DFT (PBEsol) gives TiFe2Sn (P4/mmm, tetragonal) a shear modulus (Hill average) of 111.5 GPa, a Young's modulus (Hill average) of 282.3 GPa, an elastic constant C11 of 336.7 GPa, an elastic constant C12 of 127.7 GPa, an elastic constant C13 of 138.5 GPa and an elastic constant C33 of 323.9 GPa.
DFT (PBEsol) predicts that MoNi2Si2 (I4/mmm, tetragonal) has a shear modulus (Hill average) of 50.70 GPa, a Young's modulus (Hill average) of 141.3 GPa, an elastic constant C11 of 243.1 GPa, an elastic constant C12 of 230.1 GPa, an elastic constant C13 of 176.4 GPa and an elastic constant C33 of 333.3 GPa.
MACE-MPA-0 (machine-learned potential) gives Pr2HfN2S2 (I4/mmm, tetragonal) a shear modulus (Hill average) of 58.62 GPa, a Young's modulus (Hill average) of 148.6 GPa, an elastic constant C11 of 222.3 GPa, an elastic constant C12 of 78.23 GPa, an elastic constant C13 of 44.66 GPa and an elastic constant C33 of 186.6 GPa.
SevenNet-l3i5 (machine-learned potential) gives Cr6C5 (C2/m, monoclinic) a shear modulus (Hill average) of 67.26 GPa, a Young's modulus (Hill average) of 186.4 GPa, a Poisson's ratio (Hill average) of 0.386, a longitudinal speed of sound in a polycrystal of 7.727 km/s, a transverse speed of sound in a polycrystal of 3.335 km/s and an elastic Debye temperature of 533.7 K.
PET-OMat-S (machine-learned potential) gives Y2TiIrSi2 (P-4m2, tetragonal) a shear modulus (Hill average) of 52.43 GPa, a Young's modulus (Hill average) of 134.8 GPa, an elastic constant C11 of 155.2 GPa, an elastic constant C12 of 81.58 GPa, an elastic constant C13 of 75.72 GPa and an elastic constant C33 of 168.7 GPa.
r2SCAN meta-GGA gives CaLu2O4 (Fd-3m, cubic) a shear modulus (Hill average) of 50.79 GPa, a Young's modulus (Hill average) of 134.5 GPa, an elastic constant C11 of 173.2 GPa, an elastic constant C12 of 104.0 GPa and an elastic constant C44 of 65.74 GPa.
MACE-MPA-0 (machine-learned potential) predicts that ZnNi5 (P-62m) has a shear modulus (Hill average) of 68.17 GPa, a Young's modulus (Hill average) of 180.8 GPa, an elastic constant C11 of 271.6 GPa, an elastic constant C12 of 141.5 GPa, an elastic constant C13 of 102.8 GPa and an elastic constant C33 of 321.2 GPa.
SevenNet-0 (machine-learned potential) gives Ru3PtAl4 (Pmmm) a shear modulus (Hill average) of 51.25 GPa, a Young's modulus (Hill average) of 140.5 GPa, a Poisson's ratio (Hill average) of 0.370, a longitudinal speed of sound in a polycrystal of 5.213 km/s, a transverse speed of sound in a polycrystal of 2.365 km/s and an elastic Debye temperature of 331.5 K.
PET-OMat-S (machine-learned potential) predicts that SrGd2NiO5 (Immm, orthorhombic) has a shear modulus (Hill average) of 54.92 GPa, a Young's modulus (Hill average) of 143.8 GPa, a Poisson's ratio (Hill average) of 0.309, a longitudinal speed of sound in a polycrystal of 5.271 km/s, a transverse speed of sound in a polycrystal of 2.772 km/s and an elastic Debye temperature of 383.3 K.
r2SCAN meta-GGA predicts that Y2Pd2O5 (P4_2/m, tetragonal) (with the lattice vectors of Y2Co2O5) has a shear modulus (Hill average) of 75.03 GPa, a Young's modulus (Hill average) of 203.2 GPa, an elastic constant C11 of 328.1 GPa, an elastic constant C12 of 167.3 GPa and an elastic constant C13 of 172.1 GPa.
MACE-MPA-0 (machine-learned potential) gives NaAlAg2Cl6 (R3, rhombohedral) (under an applied pressure of 6 GPa) (remark: doubtful) a shear modulus (Hill average) of 15.20 GPa, a Young's modulus (Hill average) of 41.88 GPa, a Poisson's ratio (Hill average) of 0.378, a longitudinal speed of sound in a polycrystal of 4.448 km/s, a transverse speed of sound in a polycrystal of 1.970 km/s and an elastic Debye temperature of 242.7 K.
SevenNet-l3i5 (machine-learned potential) predicts that Nb3Cr2 (I4/mmm, tetragonal) has a shear modulus (Hill average) of 17.51 GPa, a Young's modulus (Hill average) of 50.85 GPa, an elastic constant C11 of 243.5 GPa, an elastic constant C12 of 136.0 GPa, an elastic constant C13 of 150.5 GPa and an elastic constant C33 of 227.7 GPa.
PET-OMat-S (machine-learned potential) gives TiIrCuAl5 (P3m1, trigonal) a shear modulus (Hill average) of 54.56 GPa, a Young's modulus (Hill average) of 142.2 GPa, an elastic constant C11 of 193.9 GPa, an elastic constant C12 of 88.99 GPa, an elastic constant C13 of 78.35 GPa and an elastic constant C33 of 205.2 GPa.
PET-OMat-S (machine-learned potential) predicts that Ti2Ta2CoAl7 (Imm2) has a shear modulus (Hill average) of 71.13 GPa, a Young's modulus (Hill average) of 179.6 GPa, a Poisson's ratio (Hill average) of 0.263, a longitudinal speed of sound in a polycrystal of 5.928 km/s, a transverse speed of sound in a polycrystal of 3.362 km/s and an elastic Debye temperature of 446.3 K.
optPBE-vdW predicts that MgO (Fm-3m, cubic) has a shear modulus (Hill average) of 124.5 GPa, a Young's modulus (Hill average) of 294.6 GPa, an elastic constant C11 of 285.4 GPa, an elastic constant C12 of 89.66 GPa and an elastic constant C44 of 146.3 GPa. In experiments on it, the shear modulus is 130.8 GPa (periclase, single crystal, 298 K, Hill average from single-crystal moduli), the Young's modulus is 310 GPa (ceramic, 298 K), the C11 is 294 GPa (periclase, single crystal, 298 K, adiabatic), the C12 is 93 GPa (cubic) and the C44 is 154.6 GPa (rock-salt, single crystal, 293 K).
PET-OMat-S (machine-learned potential) predicts that NbV2Si6 (C222, orthorhombic) has a shear modulus (Hill average) of 126.5 GPa, a Young's modulus (Hill average) of 304.7 GPa, a Poisson's ratio (Hill average) of 0.204, a longitudinal speed of sound in a polycrystal of 8.291 km/s, a transverse speed of sound in a polycrystal of 5.053 km/s and an elastic Debye temperature of 697.3 K.
MACE-MPA-0 (machine-learned potential) predicts that CdMg2SSe2 (Imm2) has a shear modulus (Hill average) of 16.52 GPa, a Young's modulus (Hill average) of 44.41 GPa, a Poisson's ratio (Hill average) of 0.344, a longitudinal speed of sound in a polycrystal of 4.380 km/s, a transverse speed of sound in a polycrystal of 2.135 km/s and an elastic Debye temperature of 238.6 K.
MACE-MPA-0 (machine-learned potential) gives Lu3Pb7 (Cmmm) a shear modulus (Hill average) of 18.95 GPa, a Young's modulus (Hill average) of 50.05 GPa, a Poisson's ratio (Hill average) of 0.320, a longitudinal speed of sound in a polycrystal of 2.477 km/s, a transverse speed of sound in a polycrystal of 1.274 km/s and an elastic Debye temperature of 139.7 K.
MACE-MPA-0 (machine-learned potential) predicts that Sr2AuSn (Amm2, orthorhombic) (remark: doubtful: it relaxed to a cell whose proportions differ from the given one's by over 8%) has a shear modulus (Hill average) of 14.14 GPa, a Young's modulus (Hill average) of 36.62 GPa, a Poisson's ratio (Hill average) of 0.295, a longitudinal speed of sound in a polycrystal of 2.815 km/s, a transverse speed of sound in a polycrystal of 1.517 km/s and an elastic Debye temperature of 156.9 K.
HSE06 hybrid DFT predicts that VNi7 (P-6m2, hexagonal) (remark: doubtful: a missing or small moment may come from starting with too little spin, or none) has a shear modulus (Hill average) of 78.41 GPa, a Young's modulus (Hill average) of 210.8 GPa, an elastic constant C11 of 352.5 GPa, an elastic constant C12 of 174.9 GPa, an elastic constant C13 of 143.0 GPa and an elastic constant C33 of 407.3 GPa.
EAM (force field) predicts that Fe3PtNi4 (Pmmm, orthorhombic) has a shear modulus (Hill average) of 57.16 GPa, a Young's modulus (Hill average) of 153.7 GPa, a Poisson's ratio (Hill average) of 0.344, a longitudinal speed of sound in a polycrystal of 4.686 km/s, a transverse speed of sound in a polycrystal of 2.285 km/s and an elastic Debye temperature of 340.3 K.
PET-OMat-S (machine-learned potential) gives Au4In3Sb (Cmmm) a shear modulus (Hill average) of 12.18 GPa, a Young's modulus (Hill average) of 34.48 GPa, a Poisson's ratio (Hill average) of 0.416, a longitudinal speed of sound in a polycrystal of 2.776 km/s, a transverse speed of sound in a polycrystal of 1.053 km/s and an elastic Debye temperature of 123.8 K.
optPBE-vdW gives SrPbCl6 (R-3) a shear modulus (Hill average) of 6.10 GPa, a Young's modulus (Hill average) of 15.84 GPa, an elastic constant C11 of 12.73 GPa, an elastic constant C12 of 6.70 GPa and an elastic constant C13 of 16.08 GPa.
EAM (force field) gives Pd2Ag (I4/mmm) a shear modulus (Hill average) of 41.00 GPa, a Young's modulus (Hill average) of 112.9 GPa, an elastic constant C11 of 236.3 GPa, an elastic constant C12 of 101.9 GPa, an elastic constant C13 of 133.8 GPa and an elastic constant C33 of 173.2 GPa.
SevenNet-l3i5 (machine-learned potential) predicts that WCu4 (I4/m, tetragonal) has a shear modulus (Hill average) of 44.83 GPa, a Young's modulus (Hill average) of 124.3 GPa, an elastic constant C11 of 234.8 GPa, an elastic constant C12 of 147.9 GPa, an elastic constant C13 of 160.6 GPa and an elastic constant C33 of 243.9 GPa.
PET-OMat-S+D3(BJ) (machine-learned potential) predicts that MgAgGaSe3 (Cm, monoclinic) has a shear modulus (Hill average) of 13.19 GPa, a Young's modulus (Hill average) of 36.53 GPa, a Poisson's ratio (Hill average) of 0.385, a longitudinal speed of sound in a polycrystal of 3.819 km/s, a transverse speed of sound in a polycrystal of 1.653 km/s and an elastic Debye temperature of 189.7 K.
PET-OMat-S (machine-learned potential) gives Mn4VFeSi2N2 (I422, tetragonal) a shear modulus (Hill average) of 93.38 GPa, a Young's modulus (Hill average) of 239.0 GPa, an elastic constant C11 of 369.4 GPa, an elastic constant C12 of 128.0 GPa, an elastic constant C13 of 87.95 GPa and an elastic constant C33 of 297.6 GPa.
SevenNet-0+D3(BJ) (machine-learned potential) gives Sr3VN3 (Cmcm, orthorhombic) a shear modulus (Hill average) of 23.39 GPa, a Young's modulus (Hill average) of 62.40 GPa, a Poisson's ratio (Hill average) of 0.334, a longitudinal speed of sound in a polycrystal of 4.509 km/s, a transverse speed of sound in a polycrystal of 2.251 km/s and an elastic Debye temperature of 285.4 K.
PET-OMAD-S (machine-learned potential) predicts that In3Al5N7P (P3m1, trigonal) has a shear modulus (Hill average) of 52.18 GPa, a Young's modulus (Hill average) of 140.0 GPa, an elastic constant C11 of 211.2 GPa, an elastic constant C12 of 93.82 GPa, an elastic constant C13 of 123.2 GPa and an elastic constant C33 of 235.4 GPa.
MACE-MPA-0 (machine-learned potential) gives K5AuAs2 (R-3m, rhombohedral) a shear modulus (Hill average) of 6.97 GPa, a Young's modulus (Hill average) of 18.50 GPa, an elastic constant C11 of 31.26 GPa, an elastic constant C12 of 15.97 GPa, an elastic constant C13 of 6.11 GPa and an elastic constant C33 of 41.69 GPa.
MACE-MPA-0 (machine-learned potential) predicts that TaRuFeAl (F-43m, cubic) has a shear modulus (Hill average) of 126.0 GPa, a Young's modulus (Hill average) of 326.1 GPa, an elastic constant C11 of 429.6 GPa, an elastic constant C12 of 181.7 GPa, an elastic constant C44 of 127.3 GPa and a Poisson's ratio (Hill average) of 0.294.
PET-OMat-S (machine-learned potential) predicts that VRuCoIn (P4mm, tetragonal) has a shear modulus (Hill average) of 73.88 GPa, a Young's modulus (Hill average) of 193.1 GPa, an elastic constant C11 of 287.5 GPa, an elastic constant C12 of 102.7 GPa, an elastic constant C13 of 134.3 GPa and an elastic constant C33 of 198.2 GPa.